Calculated properties

- Si2Cl6 adsorbed on Ni/Si-terminated NiSi(111) precovered with 1.9 (EtCp) per nm², 1.54 nm² cell: rev-vdW-DF2 (remark: this method missed its lab check on clean surfaces) adsorption energy (negative if bound) -0.61 eV
- the aqueous oxidation of the Si-Si bond of SiHF2-SiH3 (a cluster model of silicon) by H2O2 with NH3, 3 further explicit waters, etchant at 1 mol/L, its parts already together, multistep oxidation: DLPNO-CCSD(T)/CBS//B3LYP-D4 plus ωB97M-V/SMD solvation (remark: this method missed its lab check) Gibbs energy of the reactant complex relative to the separated reactants (25 °C) 29.7 kJ/mol, Gibbs energy of the first transition state relative to the separated reactants (Si-O forms and H transfer, 25 °C) 38.0 kJ/mol, Gibbs energy of the intermediate relative to the separated reactants (adduct, 25 °C) -7.6 kJ/mol, Gibbs energy of the second transition state relative to the separated reactants (Si-O forms, Si-Si breaks, O-O breaks and H transfer, 25 °C) 12.4 kJ/mol, Gibbs energy of the product complex relative to the separated reactants (25 °C) -570.7 kJ/mol
- F_O in amorphous Ga-Zn oxide (Ga:Zn = 1:1), at an O site with original Ga–O bond lengths of 1.85, 1.86 and 1.87 Å, EF at the CBM, referenced to ½F2 and ½O2: DD-PBE0 (remark: a learned potential made the glass; not checked against measurements; one site in one model; the ion has left its site, so it's more like an interstitial near a neutral vacancy; includes a lasting rearrangement of the glass) formation energy (charge -1) 0.02 eV
- cubic yttrium sesquioxide [Ia-3, #206], complex of yttrium-site zirconium and yttrium-site zirconium, lowest-energy configuration for each charge state: r2SCAN (remark: not checked against measurements) relaxation volume (charge 0) -9.4 Å³, slope of the formation energy with tensile biaxial strain in the (001) plane (charge 0, minimum over orientations) 77 meV/%, slope of the formation energy with tensile biaxial strain in the (001) plane (charge 0, maximum over orientations) 104 meV/%, slope of the formation energy with tensile strain under uniaxial stress along [110] (charge 0, minimum over orientations) 4 meV/%, slope of the formation energy with tensile strain under uniaxial stress along [110] (charge 0, maximum over orientations) 61 meV/%